{"compound": "the gas-phase protolysis MoH(O)2I + H2 → MoH2(O)2 + HI", "method": "ωB97X-D3(BJ)", "r(Mo–I) of the reacting bond in the first reactant [Å]": 2.57, "first-reactant Mayer bond order for the Mo–I bond that undergoes reaction": 1.12, "Hirshfeld charge of Mo in the first reactant [e]": 0.79, "second-reactant H-H bond length for the bond that reacts [Å]": 0.76, "Mayer bond order for the H-H bond of the second reactant that undergoes reaction": 1.00}